DFT results

| Compound | Functional | Remark | Density of the insulating layer [g cm⁻³] | Electronic dielectric constant of the gate insulator |
|---|---|---|---|---|
| amorphous AlTmO3 on GaN | r²SCAN | a learned potential made the glass | 6.24 | 3.18 |
| amorphous SiTiO4 on 4H-SiC | r²SCAN | a learned potential made the glass | 2.43 | 2.85 |
| interface between a-LaScO3 and 4H-SiC | r²SCAN | a learned potential made the glass | 5.05 | 4.16 |
| interface between a-AlLaO3 and GaN | r²SCAN | a learned potential made the glass | 4.78 | 3.42 |
| interface between a-Al0.7Si0.3O0.37N0.86 and 4H-SiC | r²SCAN | a learned potential made the glass | 2.85 | 3.59 |
| interface between a-Al0.5Ti0.5O1.5N0.17 and GaN | r²SCAN | a learned potential made the glass | 3.19 | 3.92 |
| amorphous Al0.5Ti0.5O1.07N0.46 on GaN | r²SCAN | a learned potential made the glass | 3.31 | 4.62 |
| amorphous BaTiO3 on GaN | r²SCAN | a learned potential made the glass | 4.27 | 3.42 |
| interface between a-Be2Ta2O7 and GaN | r²SCAN | a learned potential made the glass | 5.76 | 3.47 |
| interface between a-Si0.7Ge0.3O2 and GaN | r²SCAN | a learned potential made the glass | 2.60 | 2.22 |
| interface between a-Al0.5Si0.5N1.17 and 4H-SiC | r²SCAN | a learned potential made the glass | 2.80 | 3.96 |